Simulation summary

We ran PBE0@PBE on O2Rb2Sn (P2_12_12_1) (-1.5% equibiaxial strain in (001), other strain components zero) and found that its calculated lowest direct band-gap energy E_dir is 3.860 eV.